Simulation summary

crystal  symmetry  system  theory  remark  shortest distance from Ti to another atom [Å]
tetragonal BaTiO3  -  -  DFT-PBEsol  doubtful  1.837
Sr4MgTi3O10  Cm, monoclinic  -  DFT-PBEsol  -  1.812
MgTiO3  C2/m, monoclinic  -  DFT-r2SCAN  -  1.762
Sr2HfTiO6  Amm2, orthorhombic  space group Cm before optimization  DFT-r2SCAN  doubtful  1.856